Simulation summary

| compound | space group | functional | result |
|---|---|---|---|
| Li<sub>2</sub>Hg<sub>3</sub>PbBi<sub>4</sub> | Pmmm, orthorhombic | r2SCAN+rVV10 | enthalpy of formation -0.13 eV per atom |
| Rb<sub>2</sub>PbO<sub>2</sub> | P-1, triclinic | r2SCAN+rVV10 | conduction-band density of states effective mass 0.88 mₑ; smallest principal value of the conduction-band effective mass tensor 0.48 mₑ; effective electron mass m<sub>n</sub>* in the direction of largest mass 1.38 mₑ; splitting between the lowest and next conduction bands at the conduction band minimum 0.82 eV; m*<sub>DOS</sub>,h 3.54 mₑ; hole effective mass in the lightest direction 1.45 mₑ |
| Rb<sub>3</sub>V<sub>5</sub>O<sub>14</sub> | P31m, trigonal | r2SCAN meta-GGA | density 3.50 g/cc; energy above the lowest-energy combination of other phases -15 meV atom⁻¹; E<sub>coh</sub> 5.52 eV per atom |
| Ca3Mg | Pm-3m | r2SCAN+rVV10 | enthalpy of formation -0.01 eV per atom |
| ScHf3B2N3 | P3m1 | PBEsol, quasi-harmonic to first order | mean linear thermal expansivity at room temperature calculated with the PBEsol functional 6.1 ppm/K; average α<sub>L</sub> (PBEsol, 300–1000 K) 7.5 ppm/K; Grüneisen γ (PBEsol, 300 K) 1.63 |
| La<sub>4</sub>Th | R-3m, rhombohedral | r2SCAN meta-GGA | average volume per atom 35.7 Å^3/atom |
| Li4Cu2SbAs | I-42d | HSE06 hybrid DFT | computed band gap 1.13 eV |
| Li<sub>3</sub>SbS<sub>3</sub> | R3c, rhombohedral | r2SCAN+rVV10 | enthalpy of formation -1.09 eV per atom |